Simulation summary

formula  space group  theory  me* [mₑ]
ScAgS2  P3m1  MS-PBEl  0.97
TiSnPtS6  R3  HSE06+D3  1.17